{"formula": "Mo₃Se₇TaTe", "sg": "P3m1, trigonal", "xc": "r2SCAN+SOC", "DOS near EF (about ±0.4 eV) [states/eV per atom]": 0.219}
{"formula": "HfPt₄S₄Se₆", "sg": "Cm, monoclinic", "case": "Te-for-Se substitution (Te_Se) (site 3 of 6), site fraction 1/12", "xc": "HSE06+D3(BJ)", "theoretical largest energy gap near the Fermi level [eV]": 0.649, "theoretical energy separation between the highest filled and lowest empty states [eV]": 0.649}
{"formula": "(101) As₂Co₂La surface", "sg": "I4/mmm, tetragonal", "case": "film 11.2 angstroms in thickness", "xc": "PBEsol", "E_vac − EF [eV]": 4.50}
{"formula": "(001) Ni₄O₅Zn surface", "sg": "Immm, orthorhombic", "case": "film 21.9 angstroms in thickness", "xc": "r²SCAN", "remark": "not the ground state", "magnetic moment per atom [μB per atom]": 0.80}
{"formula": "CdI2-type CaI2", "sg": "P-3m1", "xc": "r2SCAN+D3(BJ)-ATM", "harmonic mean of the directional hole effective masses [m_e]": 0.783}
{"formula": "InPdRhY", "sg": "F4̄3m, cubic", "xc": "r²SCAN", "formation enthalpy [eV atom⁻¹]": -0.81}
{"formula": "(110) PtRu₂Sc₃ surface", "sg": "P4/mmm, tetragonal", "case": "film 9.1 angstroms in thickness", "xc": "HSE06", "E_vac − EF [eV]": 4.00}
{"formula": "(110) HfMn₂Ta surface", "sg": "P4/mmm, tetragonal", "case": "film 6.5 angstroms in thickness", "xc": "LDA", "DOS near EF (about ±0.2 eV) [states/eV per atom]": 1.187, "spin polarization ratio near the Fermi energy [%]": -42.96, "maximum spin magnetic moment on a single atom [μB]": 1.550}
{"formula": "As₂BaGe", "sg": "I4̄2d, tetragonal", "xc": "PET-MAD-S 1.6 (machine-learned potential)", "volume per atom [Å^3/atom]": 28.5}
{"formula": "In2Al2PSb3", "sg": "Pm", "case": "neutral Sb vacancy (site 1 of 3), 32-atom cell, from the pure elements", "xc": "PBEsol", "remark": "doubtful", "formation energy [eV]": 1.22}
{"formula": "KNa4I5", "sg": "I4/mmm", "xc": "PBEsol", "volume per atom [Å^3/atom]": 35.1}
{"formula": "(101̄1) S₃Sr₄ surface", "sg": "R3̄m, rhombohedral", "case": "film 7.3 angstroms in thickness", "xc": "r²SCAN", "surface energy per unit area [J m-2]": 0.87}